Computed values

When the gas-phase dissociative ionization e⁻ + YPhCl2 → YCl2⁺ + Ph + 2 e⁻ is calculated with r2SCAN-D4//ωB97X-D3(BJ) (remark: not checked against measurements), the thermochemical threshold energy at 0 K is 9.78 eV. When CH3C(CH3)N adsorbed on Al-terminated NiAl(100) is calculated with RPBE//rev-vdW-DF2 (remark: the same calculation in rev-vdW-DF2 missed its lab check), the formation energy (against CH4(g), NH3(g) and H2(g)) is 2.09 eV. When the reaction Pt(acac)2(g) + 6 O2(g) → Pt(s) + 6 CO2(g) + 4 CO(g) + 7 H2(g) (acac: acetylacetonate) is calculated with rev-vdW-DF2 (remark: this method missed its lab check, putting depositions too far uphill), the electronic reaction energy is -18.45 eV, the reaction free energy with each gas at 1 bar (200 °C) is -26.21 eV, the reaction free energy with each gas at 1 bar (300 °C) is -27.52 eV and the reaction free energy with each gas at 1 bar (400 °C) is -28.84 eV. We ran HSE on a Sb dopant on a Zn site in MgZnSe₂ [P4̄m2, tetragonal] (ordered alloy) and found that its distance from the Sb atom to its nearest neighbour, Se (charge +3) is 2.51 Å, its displacement of the Sb atom from the lattice site (charge +3) is 0.02 Å, its distance from the Sb atom to its nearest neighbour, Se (charge +2) is 2.64 Å, its displacement of the Sb atom from the lattice site (charge +2) is 0.01 Å, its distance from the Sb atom to its nearest neighbour, Se (charge +1) is 2.73 Å and its displacement of the Sb atom from the lattice site (charge +1) is 0.02 Å. When perovskite BaZrO3 with 2 Nb for Zr and 1 Ba vacancy in 8 formula units (lowest arrangement found, stress-free, space group R-3m, pseudocubic axes a ≤ b ≤ c, single domain at 0 K and fixed strain) is calculated with LDA (remark: not checked against measurements), the permittivity between fields of ±1 MV/cm (along c) is 74.0, the polarization induced by 1 MV/cm (along c) is 6.46 μC/cm² and the energy density stored at 1 MV/cm (along c) is 3.18 J/cm³. We ran r²SCAN on Ca on Ga's site at the threading edge (a-type) dislocation in GaN [P63mc] (Burgers vector 1/3⟨11-20⟩, line along [0001], glide plane (1-100), core structure: 5/7 ring, one defect per 10.4 Å of line) (remark: not checked against measurements) and found that its transition level above the bulk valence band (0/-1, at the core) is 1.26 eV and its transition level above the bulk valence band (0/-1, in the bulk) is 0.14 eV. We ran LDA on an α-In₂Se₃-type monolayer of AlInSeTe₂ with Te-Al-Se-In-Te stacking from the bottom (geometry optimized from a polar guess, CN 4 metal at the bottom and CN 6 metal at the top) (remark: not checked against measurements) and found that its valence band maximum relative to the vacuum above is -5.476 eV and its conduction band minimum relative to the vacuum above is -4.812 eV. We ran RPBE//rev-vdW-DF2 on the surface reaction OCHCHCO_ads → OCCHCO_ads + H_ads on single-crystal Rh(100) and found that its activation barrier from the adsorbed reactant is 0.47 eV and its energy of the transition state relative to the gas-phase reactant is -0.83 eV. We ran r2SCAN on r2SCAN+rVV10 geometries on an O atom (bonded to C and Ge, and to Cu of the surface; O-C 1.42 Å, O-Ge 2.03 Å, O-surface Cu 1.99 Å; one of 2 alike) of intact adsorbed Ge(OMe)4 on bare Cu(111) surface (surface coverage 1.14 nm⁻²) (remark: at best metastable, as a reacted form is lower) and found that its Bader charge of O (ground state) is -1.17 e, its Bader charge of O (with the core hole, counting its charge) is -0.74 e and its adsorbate's gain of Bader electrons with the core hole (which overstates the charge transfer) is 0.60. We ran PBEsol ΔSCF on r2SCAN+rVV10 geometries on a C atom (in a molecule with no bond to the surface; bonded to 3 H and O; one of 3 alike) of intact adsorbed Si(nPr)(OMe)3 on α-cristobalite SiO₂(101) slab terminated by 2.4 Me3SiO and 2.4 OH groups per nm² of surface (surface coverage 0.61 nm⁻²) (remark: its lab check passed, but had no case like this; one of several forms of this termination) and found that its core-level C 1s binding energy (from the vacuum level of the adsorbate-free surface, calibrated to one measured line) is 291.11 eV. When a Ta dopant on a Zn site in zincblende zinc(II) sulfide [F4̄3m, cubic] is calculated with DD-RSH-CAM, the highest stable charge is 3 e and the lowest stable charge is 0.00 e. We ran HSE on vanadium (V, which isn't a vacancy) on Zr's site in monoclinic ZrO2 [P21/c] (charge -2, spin 3/2, about C1 symmetry, nucleus: O with 2 Zr at 1.99 to 2.08 Å and 1 V at 2.17 Å, 2.17 Å from the atom with the most spin) and found that its isotropic ¹⁷O hyperfine coupling a is 2.87 MHz, its axial ¹⁷O hyperfine coupling b (A∥ = a + 2b) is -0.15 MHz, its quadrupole coupling eQVzz/h of ¹⁷O is -0.86 MHz, its field-gradient asymmetry η is 0.45, its net spin on the atom (in its Voronoi cell) is 0.029 electrons and its net s spin on the atom (in its PAW sphere) is -0.001 electrons. When gaseous CoCl2(tmeda) (name: dichloro(tetramethylethylenediamine)cobalt) is calculated with G0W0@ωB97X-D3(BJ)//ωB97X-D3(BJ) (remark: not checked against measurements), the binding energy of occupied level 25 (counted from the highest, with levels of like energy grouped) is 14.0 eV, the binding energy of occupied level 26 (counted from the highest, with levels of like energy grouped) is 14.4 eV, the binding energy of occupied level 27 (counted from the highest, with levels of like energy grouped) is 14.4 eV, the binding energy of occupied level 28 (counted from the highest, with levels of like energy grouped) is 14.9 eV, the binding energy of occupied level 29 (counted from the highest, with levels of like energy grouped) is 14.9 eV and the binding energy of occupied level 30 (counted from the highest, with levels of like energy grouped) is 15.2 eV. We ran HSE on N interstitial near the amorphous Al₂O₃/amorphous InGa₃Zn₂O₈ interface (0.7 Å into the amorphous InGa3Zn2O8 from interface 2, bonded to 1 In + 2 O at charge +3, bonded to 1 Ga + 1 O + 2 Zn at charge -1) (remark: one site in one model) and found that its net spin moment (charge state +3) is 0.00 μB, its length of the N atom's shortest bond, to O (charge state +3) is 1.177 Å and its intrinsic atomic orbital (IAO) charge of the N atom (charge state +3) is 0.36 e. When a Sn dopant on a Mo site in 2H-molybdenum(IV) telluride is calculated with r2SCAN+rVV10 with HSE06 band edges, the zero phonon line (electron capture at charge 0) is 0.61 eV, the relaxation energy (electron capture at charge 0) is 0.01 eV and the emission width at 300 K (electron capture at charge 0) is 0.07 eV. When a surface Si atom (bonded to 4 Ni and Si, and to Si of the adsorbate; 0.1 Å above the adsorbate-free surface's top heavy atom) beside intact adsorbed SiI4 on bare NiSi (010) substrate (Pnma axes, b < a, c) (surface coverage 0.89 nm⁻²) is calculated with PBEsol ΔSCF on r2SCAN+rVV10 geometries (remark: its lab check passed, but had no case like this; the thin slab distorts; the surface is metastable, as it has a lower form; partly dissociated, with a bond stretched by over 18%; at best metastable, as a reacted form is lower), the core-level Si 2p3/2 binding energy (from the Fermi level, calibrated to one measured line) is 99.57 eV and the core-level Si 2p3/2 binding-energy shift (relative to the substrate's own line) is -0.19 eV. When Al(CH3) adsorbed on Al/Cu-terminated θ-CuAl2(101) is calculated with optB88-vdW//rev-vdW-DF2 (remark: the same calculation in rev-vdW-DF2 missed its lab check), the formation energy (against Al(s), CH4(g) and H2(g)) is 0.17 eV. We ran PBE0-D3(BJ) on r2SCAN+rVV10 geometries on the reaction In-O + NH3 → In-NH2 + H-O of one molecule with one In-O bond in amorphous InGaZnO4 (at one 2.09 Å bond picked for a low transition state, with the attacked In bonded to 5 O, and the leaving O to 1 Zn and 2 In at angles of 93° and 132° to the bond) (remark: barely checked against measurements; a learned potential made the glass; other bonds change too; probably about 0.2 eV too low, to judge by coupled cluster on molecules; the search is unsure in glasses with a metal; a higher saddle may lie on the way) and found that its activation barrier (from the molecule's lowest state beside the bond) is 0.86 eV. We ran HSE on interstitial C near the interface of nitrided SiO2 on 4H-SiC(11-20) (0.9 Å into the 4H-SiC from interface 2, bonded to 1 O at charge +2, bonded to 1 N + 3 Si at charge -2, Fermi level at the VBM of 4H-SiC, against graphite) (remark: one site in one model; not converged with the cell's size; its depth differs with its charge; not checked against measurements) and found that its formation energy (charge +2) is 3.62 eV. When a Se dopant on an O site in bixbyite indium sesquioxide [Ia3̄, cubic] (total spin moment of 0 μB in the +2 charge state and 1 μB in the +1 charge state) is calculated with r²SCAN (remark: one charge is never the lowest (negative U); such values missed their lab check), the relaxation energy (charge +2, from the geometry of charge +1) is 1.47 eV, the Huang Rhys factor (charge +2, from the geometry of charge +1) is 45, the effective phonon energy (charge +2, along the +2/+1 configuration coordinate) is 30 meV and the effective phonon energy (charge +1, along the +2/+1 configuration coordinate) is 18 meV. When the saddle point for the gas-phase MoClF₅ + HCl → MoCl₂F₄ + HF protonolysis reaction (on the singlet surface) is calculated with ωB97X-D3(BJ), the magnitude of the imaginary frequency is 546 cm-1 and the total Hirshfeld charge on the first reactant's atoms is -0.01 e. We ran HSE06 ΔSCF on r2SCAN geometries on C on S's site next to W on Mo's site in 2H-MoS2 [P63/mmc] (2H polytype, at the measured lattice, charge 0, atom: W with 1 C at 2.02 Å and 5 S at 2.40 to 2.44 Å, part of the defect) (remark: such values missed their lab check, which had only other elements) and found that its core-level W 4f binding-energy shift (relative to W on Mo's site at charge 0) is -0.17 eV. When an interstitial Au atom in wurtzite indium(III) nitride (Δμi = 0 for all elements, relative to the elemental phases) is calculated with rev-vdW-DF2 with HSE06 band edges (remark: an unsure finite-size correction; a lower state may be missing; not checked against measurements), the formation energy with Fermi level in mid gap is 3.00 eV and the most stable charge with Fermi level in mid gap is 1 e. When a single silver adatom at the B-type step edge, with its triangular microfacet, on ruthenium (0001) is calculated with transition-state theory on r2SCAN+rVV10 with PBEsol's prefactor (remark: this method missed its lab check on barriers; the slab's magnetism may be an artefact), the rate per path of hopping along the step's foot (25 °C) is 390000 s⁻¹, the rate per path of hopping along the step's foot (100 °C) is 8.4e+06 s⁻¹, the rate per path of hopping along the step's foot (250 °C) is 2.8e+08 s⁻¹ and the rate per path of hopping along the step's foot (400 °C) is 1.9e+09 s⁻¹. We ran DD-RSH-CAM on a Zn dopant on a Pb site in lead zirconium oxide (PbZrO₃) [Pbam, orthorhombic] (at the 4g position with 4 O nearest neighbors at 2.50 Å on average) (remark: this charge state isn't settled) and found that its distance from the Zn atom to its nearest neighbour, O (charge +2) is 2.01 Å, its displacement of the Zn atom from the lattice site (charge +2) is 0.74 Å, its distance from the Zn atom to its nearest neighbour, O (charge 0) is 2.00 Å, its displacement of the Zn atom from the lattice site (charge 0) is 0.53 Å, its distance from the Zn atom to its nearest neighbour, O (charge -2) is 2.95 Å and its displacement of the Zn atom from the lattice site (charge -2) is 0.33 Å. When the reaction Si-Si + NH3 → Si-NH2 + H-Si of one molecule with one Si-Si bond in SiN:H (Si-rich, amorphous, H content 13 at.%, model Si₅₂N₅₆H₁₆) (for cleavage of one 2.6 Å bond chosen for its low TS energy, with attack on Si bound to 2 N and 2 Si, the leaving-group Si joined to 1 N and 3 Si at 109°, 112° and 126° to the cleaved bond) is calculated with r2SCAN+rVV10 (remark: this method missed its lab check on reaction energies; the glass is a bond-switching model), the reaction energy (from the free gas and the empty glass, negative if favourable) is -0.61 eV. We ran HSE06-D3(BJ)//r2SCAN+rVV10 on the etch step (*Ge)(*Si)(*SiH)Ge(OH) + H2O(g) + H2O(g) → (*Ge)(*Si)Ge(OH)2 + *SiH2 + H2O(g) (H2O breaking the Ge-Si dimer bond, with a second H2O as the proton's relay) on (2×1)-reconstructed Si₀.₅Ge₀.₅(100) surface with each dimer atom terminated by one hydrogen atom (at the reacting Ge, whose initial neighbours O, Si, Si and Ge sit at 1.81, 2.40, 2.48 and 2.45 Å, with cleavage of the 2.48 Å bond, lateral cell area 1.22 nm²) (remark: its k-points omit Γ, so the gap may be too wide; one random arrangement of the alloy; the saddle covers only part of the step) and found that its calculated gap of the thin slab with its surface states (at the transition state) is 2.08 eV. We ran ωB97X-D3(BJ) on the gas-phase protolysis SiH2ClOH + H2O → SiH2(OH)2 + HCl and found that its Si-Cl distance (reacting bond in the first reactant) is 2.05 Å, its Si-Cl Mayer bond order (reacting bond in the first reactant) is 1.14, its Hirshfeld charge on the Si in the first reactant is 0.41 e, its H-O distance (reacting bond in the second reactant) is 0.96 Å and its H-O Mayer bond order (reacting bond in the second reactant) is 1.00. When the dissociation of adsorbed Rh(CH₂CHCH₂)(CO)₂ into adsorbed Rh(CH₂CHCH)(CO)₂ and adsorbed H on the Si-terminated (011) surface of MnP-type RhSi (b < a < c setting) precovered with 7.6 I per nm² (A = 1.58 nm²) is calculated with RPBE//rev-vdW-DF2 (remark: an adsorbed state may be short-lived; the layer rearranges into a higher form than its reference, and a lower one may exist; only an estimate, as no saddle converged; the reactant is unbound in this method, so this means little), the activation barrier from the adsorbed reactant is 4.78 eV. We ran r2SCAN on HSE06 geometries on an O vacancy neighboring an Y dopant on an Al site in alpha-aluminium oxide [R3̄c, rhombohedral] (charge -1, spin 1/2, about C1 symmetry, nucleus: O with 4 Al at 1.84 to 2.07 Å, 3.19 Å from the atom with the most spin) (remark: in a test radical the isotropic part was over 25% off the all-electron value) and found that its isotropic ¹⁷O hyperfine coupling a is -54.2 MHz and its axial ¹⁷O hyperfine coupling b (A∥ = a + 2b) is -6.27 MHz. When TiO2 [I41/amd] (anatase structure) is calculated with GGA-PBEsol, the lattice constant a is 3.770 Å and the lattice constant c is 9.553 Å. We ran DD-RSH-CAM on an interstitial Au atom in rhombohedral lanthanum aluminum oxide (remark: a further charge may be stable; a lower state may be missing; the guest may have taken a host atom's site; this method missed its lab check) and found that its lowest stable charge is -1 e.